{"formula": "Cu5Ga", "sg": "Cmmm, No. 65", "xc": "MACE-MPA-0 (machine-learned potential)", "remark": "without LO-TO splitting", "highest optical phonon frequency at Γ [cm⁻¹]": 218}
{"formula": "Ag2AuIn", "sg": "P4/mmm, No. 123", "xc": "PET-OMat-S (machine-learned potential)", "K0 [GPa]": 85}
{"formula": "RbAlIn2Cl6", "sg": "R3, No. 146", "xc": "mBEEF", "calculated energy band gap [eV]": 3.95}
{"formula": "Fe4As3PTe4", "sg": "P1", "xc": "MACE-MPA-0 (machine-learned potential)", "VRH shear modulus G [GPa]": 73.47, "Young's modulus (Voigt–Reuss–Hill average) [GPa]": 163.4, "Γ-point frequency of the computational cell's topmost phonon branch [cm⁻¹]": 311.7, "energy relative to the composition-weighted average of FePTe and FeAsTe in their P21/c forms [meV per atom]": 3.859, "Poisson's ratio νH in the Hill approximation": 0.112, "polycrystalline longitudinal sound velocity [km/s]": 4.637}
{"formula": "BaCaLa2Cu", "sg": "P4/mmm, No. 123", "xc": "HSE06", "N(E) within ~0.2 eV of EF [states/eV per atom]": 1.128}
{"formula": "MgCuNiAl", "sg": "F-43m", "xc": "HSE06", "elastic modulus C44 [GPa]": 81.21, "Poisson's ratio νH in the Hill approximation": 0.285, "polycrystalline longitudinal sound velocity [km/s]": 5.865, "speed of sound (shear waves, polycrystal) [km/s]": 3.214, "θD from elastic constants [K]": 449.5}
{"formula": "Sc2ZrPt3", "sg": "Immm, No. 71", "xc": "r2SCAN", "volume per atom [A^3/atom]": 18.8}
{"formula": "Zr3TiP2S4", "sg": "Pm", "xc": "r²SCAN+D3(BJ)", "volume per atom [A^3/atom]": 20.0}
{"formula": "CdSbAs", "sg": "P3m1, No. 156", "xc": "PET-OMAD-S (machine-learned potential)", "elastic modulus C44 [GPa]": 24.25, "Poisson's ratio νH in the Hill approximation": 0.330, "polycrystalline longitudinal sound velocity [km/s]": 2.975, "speed of sound (shear waves, polycrystal) [km/s]": 1.499, "θD from elastic constants [K]": 172.7}
{"formula": "Ba4AgZn", "sg": "P4/mmm", "xc": "r2SCAN", "phonon resistivity ρph perpendicular to c at T = 300 K [μΩ-cm]": 72.21, "c-axis electron-phonon resistivity at 300 K [μΩ-cm]": 78.88, "electron-phonon coupling strength λ": 0.617, "electron MFP at 300 K [nm]": 3.624}
{"formula": "BiIn2SbTe6", "sg": "Cm, No. 8", "case": "+6.75% shear, axes [100] and [010]", "xc": "r²SCAN+D3(BJ)", "elastic strain energy [meV per atom]": 3.973, "shear stress σs [GPa]": 0.555}
{"formula": "TiSe3", "sg": "P2_1/m, No. 11", "xc": "GFN1-xTB (tight binding)", "remark": "doubtful", "N(E) within ~0.2 eV of EF [states/eV per atom]": 0.210}